Calculated properties

## LiTlS (space group P3m1), +2.25% shear strain between [0001] and [1-100]
r2SCAN meta-GGA results
energy relative to the unstrained cell: 0.105 meV/atom
shear stress: 0.056 GPa

## AlB$_2$N$_3$ (space group I-4m2), -0.5% biaxial strain parallel to (001)
PET-OMat-S (machine-learned potential) results
energy relative to the unstrained cell: 0.702 meV/atom
mean in-plane stress, positive in tension: -3.068 GPa

## Sr2SiF8 (space group C2/m), +1% uniaxial strain along [001]
r²SCAN+D4 results
energy relative to the unstrained cell: 0.507 meV/atom
uniaxial stress, positive in tension: 1.157 GPa

## GaBr$_2$I (space group P6$_3$/mmc), -0.5% biaxial strain parallel to (11-20)
PET-OMat-S (machine-learned potential) results
energy relative to the unstrained cell: 0.180 meV/atom
mean in-plane stress, positive in tension: -0.112 GPa

## TiMoGeC$_3$ (space group P3m1), -0.8% biaxial strain parallel to (0001)
PET-MAD-S 1.6 (machine-learned potential) results
energy relative to the unstrained cell: 1.155 meV/atom
mean in-plane stress, positive in tension: -1.978 GPa

## Cu$_2$CdSiSeTe$_3$ (space group Cm), uniaxial strain ∥ [100]: -3%, transverse dimensions constant
r²SCAN+SOC results
energy relative to the unstrained cell: 7.334 meV/atom
uniaxial stress, positive in tension: -3.008 GPa

## BSi2As (space group I-42d), +0.75% biaxial strain in the (001) plane
PET-MAD-S 1.6+D3(BJ) (machine-learned potential) results
energy relative to the unstrained cell: 1.038 meV/atom
mean in-plane stress, positive in tension: 1.393 GPa

## Si (space group C2/m), uniaxial strain ∥ [100]: +2%, transverse dimensions constant
SCC-DFTB (tight binding) results
energy relative to the unstrained cell: 4.069 meV/atom
uniaxial stress, positive in tension: 3.050 GPa

## ordered CdS$_{0.2}$Te$_{0.8}$ (space group R3m), +0.8% [1-100] uniaxial strain
Stillinger-Weber (force field) results
energy relative to the unstrained cell: 0.388 meV/atom
uniaxial stress, positive in tension: 0.495 GPa

## ordered In$_{0.5}$Al$_{0.5}$P (space group I-42d), -3% biaxial strain parallel to (001)
rVV10 results
energy relative to the unstrained cell: 14.52 meV/atom
mean in-plane stress, positive in tension: -3.400 GPa

## NaAl$_2$S$_3$I (space group Cm), -2.25% biaxial strain parallel to (001)
r2SCAN meta-GGA results
energy relative to the unstrained cell: 6.154 meV/atom
mean in-plane stress, positive in tension: -1.707 GPa

## BeCN$_2$ (space group I-4m2), -1% [001] uniaxial strain
PET-OMat-S (machine-learned potential) results
energy relative to the unstrained cell: 1.244 meV/atom
uniaxial stress, positive in tension: -3.929 GPa

## RuGe$_2$ (space group C2/m), +1% [100] uniaxial strain
PET-MAD-S 1.6 (machine-learned potential) results
energy relative to the unstrained cell: 1.120 meV/atom
uniaxial stress, positive in tension: 2.313 GPa

## Cu$_3$Sn$_4$ (space group C2/m), +1.12% shear, axes [100] and [010]
PET-OMat-S (machine-learned potential) results
energy relative to the unstrained cell: 0.169 meV/atom
shear stress: 0.230 GPa

## ordered Mg$_{0.2}$Cd$_{0.2}$Hg$_{0.6}$S (space group R3m), -4.5% biaxial strain parallel to (10-10)
PBEsol+D3(BJ) results
energy relative to the unstrained cell: 20.58 meV/atom
mean in-plane stress, positive in tension: -2.956 GPa

## arsenopyrite-type FeAsTe, -1% [010] uniaxial strain
r2SCAN meta-GGA results
energy relative to the unstrained cell: 1.572 meV/atom
uniaxial stress, positive in tension: -2.851 GPa

## Ge6SSeTe4 (space group P3m1), -1% biaxial strain in the (0001) plane
rVV10 results
energy relative to the unstrained cell: 1.417 meV/atom
mean in-plane stress, positive in tension: -0.836 GPa

## WNi2 (space group Immm), +2% biaxial strain in the (001) plane, other dimensions held
SevenNet-0 (machine-learned potential) results
energy relative to the unstrained cell: 18.94 meV/atom
mean in-plane stress, positive in tension: 11.75 GPa

## CuAgZnSiSTe$_3$ (space group P1), -1.6% biaxial strain parallel to (001)
MACE-MPA-0 (machine-learned potential) results
energy relative to the unstrained cell: 2.121 meV/atom
mean in-plane stress, positive in tension: -0.808 GPa

## ScZnAlO4 (space group R3m), -3.6% uniaxial strain along [0001], other dimensions held
PET-OMat-S (machine-learned potential) results
energy relative to the unstrained cell: 13.45 meV/atom
uniaxial stress, positive in tension: -11.00 GPa

## BaYF5 (space group P4/mmm), -1.5% biaxial strain in the (001) plane
r2SCAN meta-GGA results
energy relative to the unstrained cell: 4.172 meV/atom
mean in-plane stress, positive in tension: -3.244 GPa

## δ-Pd$_2$Al$_3$, +2% biaxial strain parallel to (11-20)
DFT (PBEsol) results
remark: doubtful
energy relative to the unstrained cell: 9.204 meV/atom

## ordered Mg$_{0.2}$Cd$_{0.4}$Hg$_{0.4}$Se (space group I-4m2), -1.2% [110] uniaxial strain
MACE-MPA-0 (machine-learned potential) results
energy relative to the unstrained cell: 0.278 meV/atom
uniaxial stress, positive in tension: -0.243 GPa

## Sc$_2$O$_2$S (space group P-3m1), -1.5% [0001] uniaxial strain
r2SCAN meta-GGA results
energy relative to the unstrained cell: 2.025 meV/atom
uniaxial stress, positive in tension: -2.999 GPa

## RbHS (space group P2$_1$/m), -1.5% biaxial strain parallel to (010)
DFT-LDA results
energy relative to the unstrained cell: 0.925 meV/atom
mean in-plane stress, positive in tension: -0.415 GPa

## SrLa2SnO6 (space group R-3), -4.5% uniaxial strain along [11-20]
r2SCAN meta-GGA results
energy relative to the unstrained cell: 14.29 meV/atom
uniaxial stress, positive in tension: -6.153 GPa

## Au2SbAsS4 (space group P1), -3% biaxial strain in the (010) plane
DFT (PBEsol) results
energy relative to the unstrained cell: 4.655 meV/atom
mean in-plane stress, positive in tension: -1.071 GPa

## r-BN (space group R3m), -1% biaxial strain parallel to (0001)
GFN1-xTB (tight binding) results
energy relative to the unstrained cell: 6.415 meV/atom
mean in-plane stress, positive in tension: -11.35 GPa

## Zr$_8$AgAuIn$_2$ (space group C2/m), +3% biaxial strain parallel to (001)
PET-MAD-S 1.6 (machine-learned potential) results
energy relative to the unstrained cell: 1.570 meV/atom
mean in-plane stress, positive in tension: 0.349 GPa

## Ag2CdSiSeTe3 (space group Cm), -1.2% biaxial strain in the (100) plane
DFT (PBEsol) results
energy relative to the unstrained cell: 1.953 meV/atom
mean in-plane stress, positive in tension: -0.892 GPa

## Na2Li2CaP2 (space group R-3m), -1.6% uniaxial strain along [1-100]
PET-OMAD-S+D3(BJ) (machine-learned potential) results
energy relative to the unstrained cell: 1.337 meV/atom
uniaxial stress, positive in tension: -1.521 GPa

## β-TaNO (space group P2$_1$/c), +0.8% biaxial strain parallel to (010)
r²SCAN+D3(BJ)-ATM+SOC results
energy relative to the unstrained cell: 2.219 meV/atom
mean in-plane stress, positive in tension: 4.158 GPa